When a free-standing wire, 0.79 nm across and running along [110], of molybdenum (space group Im-3m, No. 229) (14 atoms/cell) is calculated with RPBE on rescaled r²SCAN geometries, the maximum magnetic moment per atomic site is 0.20 Bohr magnetons, the minimum atomic magnetic moment m_min (negative when opposite to the largest moment) is -0.02 Bohr magnetons and the Σμ_i over all atoms in the 14-atom cell is 1.70 Bohr magnetons. We ran PBEsol on a substrate-free layer, 1 nm thick, parallel to the (111) plane of cobalt (space group Fm-3m, No. 225) (5-layer slab) (remark: a lower magnetic state may have been missed) and found that its maximum magnetic moment per atomic site is 1.70 Bohr magnetons, its minimum atomic magnetic moment m_min (negative when opposite to the largest moment) is 1.59 Bohr magnetons and its Σμ_i over all atoms in the 5-atom cell is 8.25 Bohr magnetons. When cleavage on the (311) plane of TiN (space group Fm-3m) (cut between atomic planes 0.64 Å apart, with N outermost on one side and Ti on the other) is calculated with r2SCAN (remark: r2SCAN probably overstates the clean faces' magnetism), the largest local moment μ_max for a cleavage gap opened by 1.9 Å without relaxation is 0.37 Bohr magnetons, the largest local moment μ_max for a cleavage gap opened by 2.6 Å without relaxation is 0.54 Bohr magnetons, the largest local moment μ_max for a cleavage gap opened by 3.6 Å without relaxation is 0.59 Bohr magnetons and the largest site magnetic moment with the two halves moved rigidly far apart is 0.65 Bohr magnetons. When a free-standing wire, 0.58 nm across and running along [100], of titanium disilicide (space group Fddd, No. 70) (crystal axes a, b, c in increasing length, each repeating unit containing 9 atoms as Ti3Si6) is calculated with PBEsol on rescaled r²SCAN geometries (remark: partly reconstructed from the ideal cut), the maximum magnetic moment per atomic site is 0.62 Bohr magnetons, the minimum atomic magnetic moment m_min (negative when opposite to the largest moment) is -0.01 Bohr magnetons and the Σμ_i over all atoms in the 9-atom cell is 1.37 Bohr magnetons. We ran r2SCAN on a substrate-free layer, 1.02 nm thick, parallel to the (100) plane of ruthenium monosilicide (space group Pm-3m, No. 221) (7-layer slab, Si-terminated on both sides) (remark: magnetic here, unlike the bulk, perhaps spuriously; functionals differ widely on its moments) and found that its maximum magnetic moment per atomic site is 0.14 Bohr magnetons, its minimum atomic magnetic moment m_min (negative when opposite to the largest moment) is 0.00 Bohr magnetons and its Σμ_i over all atoms in the 7-atom cell is 0.60 Bohr magnetons. When a substrate-free layer, 0.66 nm thick, parallel to the (111) plane of metallic rhodium (space group Fm-3m, No. 225) (3 atomic layers thick, top surface covered by an ordered hydrogen overlayer at 8 atoms nm⁻²) is calculated with PBEsol on rescaled r²SCAN geometries (remark: functionals differ widely on its moments), the maximum magnetic moment per atomic site is 0.00 Bohr magnetons. We ran RPBE on rescaled r²SCAN geometries on a free-standing wire, 1.21 nm across and running along [100], of cobalt monosilicide (space group P2_13, No. 198) (48 atoms/cell, cell formula Co24Si24) (remark: functionals differ widely on its moments) and found that its maximum magnetic moment per atomic site is 0.81 Bohr magnetons, its minimum atomic magnetic moment m_min (negative when opposite to the largest moment) is -0.76 Bohr magnetons and its Σμ_i over all atoms in the 48-atom cell is 1.43 Bohr magnetons. We ran r2SCAN on a free-standing wire, 0.87 nm across and running along [0001], of tungsten carbide (space group P-6m2, No. 187) (16 atoms/cell, cell formula W8C8) (remark: magnetic here, unlike the bulk, perhaps spuriously) and found that its maximum magnetic moment per atomic site is 0.24 Bohr magnetons, its minimum atomic magnetic moment m_min (negative when opposite to the largest moment) is -0.21 Bohr magnetons and its Σμ_i over all atoms in the 16-atom cell is 0.11 Bohr magnetons. We ran r2SCAN on a substrate-free layer, 0.59 nm thick, parallel to the (001) plane of tantalum arsenide (space group I4_1md, No. 109) (4 atomic layers thick, inequivalent surfaces, Ta termination on top) (remark: magnetic here, unlike the bulk, perhaps spuriously) and found that its maximum magnetic moment per atomic site is 0.32 Bohr magnetons, its minimum atomic magnetic moment m_min (negative when opposite to the largest moment) is -0.04 Bohr magnetons and its Σμ_i over all atoms in the 4-atom cell is 0.27 Bohr magnetons. When a free-standing wire, 0.98 nm across and running along [100], of tantalum phosphide (space group I4_1md, No. 109) (16 atoms/cell, cell formula Ta8P8) is calculated with RPBE on rescaled r²SCAN geometries, the maximum magnetic moment per atomic site is 0.37 Bohr magnetons, the minimum atomic magnetic moment m_min (negative when opposite to the largest moment) is -0.02 Bohr magnetons and the Σμ_i over all atoms in the 16-atom cell is 0.60 Bohr magnetons. When a free-standing wire, 0.45 nm across and running along [100], of cobalt aluminide (space group Pm-3m, No. 221) (4 atoms/cell, cell formula Al2Co2) is calculated with RPBE on rescaled PBEsol geometries, the maximum magnetic moment per atomic site is 0.72 Bohr magnetons, the minimum atomic magnetic moment m_min (negative when opposite to the largest moment) is -0.04 Bohr magnetons and the Σμ_i over all atoms in the 4-atom cell is 1.36 Bohr magnetons. When a substrate-free layer, 0.63 nm thick, parallel to the (110) plane of ruthenium aluminide (space group Pm-3m, No. 221) (3 atomic layers thick, top surface covered by an ordered oxygen overlayer at 7.9 atoms nm⁻²) is calculated with RPBE on rescaled r²SCAN geometries (remark: functionals differ widely on its moments), the maximum magnetic moment per atomic site is 0.00 Bohr magnetons.